corundum (Al₂O₃), N in an interstitial position, charge +2, spin 1/2, about C1 symmetry, nucleus: Al with 6 O at 1.79 to 2.13 Å, 2.91 Å from the atom with the most spin by PBEsol on HSE06 geometries (remark: a lower, rearranged state exists; the isotropic part lacks core polarization) -> ²⁷Al isotropic hyperfine coupling constant 16.9 MHz, ²⁷Al dipolar hyperfine coupling b (A_∥ = a_iso + 2b) 1.93 MHz
2H-AlN, P-on-Al substitution, charge +1, spin 1/2, about Cs symmetry, nucleus: Al with 4 N at 1.88 to 1.90 Å, 5.18 Å from the atom with the most spin, mean of 2 alike by DD-PBE0 on HSE06 geometries (remark: this charge is never the stable one; the isotropic part lacks core polarization) -> ²⁷Al isotropic hyperfine coupling constant 12.7 MHz, ²⁷Al dipolar hyperfine coupling b (A_∥ = a_iso + 2b) 0.56 MHz